Simulation summary

[DFT-r2SCAN] AcSi2(103) slab [I41/amd]: surface formation energy = 0.76 J m⁻²
[the study of a defect in DD-RSH-CAM (with r²SCAN+rVV10's lattice and size correction)] ordered In0.875Al0.125As [F-43m], As_In: depth of the deepest CTL from the closest band edge (DD-RSH-CAM functional) = 0.28 eV